DFT results

Compound & Case & Theory & Remark & Base-10 logarithm of the gas pressure in bar at 25 °C & Base-10 logarithm of the gas pressure in bar at 100 °C & Base-10 logarithm of the gas pressure in bar at 400 °C \\
\hline
an extra F atom in amorphous W4N & mean over cells, most stable site half filled in equilibrium with ideal F2 gas & RPBE on rescaled r2SCAN geometries & not checked against measurements; a most stable site has a host atom moved to another place, and a lower one may have been missed; the glass itself settled at a site, which makes this unsure; a cell of the glass isn't fully settled; a learned potential made the glass & -49.5 & -37.8 & -17.1 \\
an extra He atom in amorphous W2N & mean over cells, most stable site half filled in equilibrium with ideal He gas & r2SCAN & not checked against measurements; a cell of the glass isn't fully settled; a learned potential made the glass & 23.3 & 19.8 & 13.7 \\
an extra Cl atom in amorphous W2N & mean over cells, most stable site half filled in equilibrium with ideal Cl2 gas & r2SCAN & not checked against measurements; the glass itself settled at a site, which makes this unsure; a cell of the glass isn't fully settled; a most stable site has a host atom moved to another place, and a lower one may have been missed; a learned potential made the glass & 12.7 & 12.1 & 10.8 \\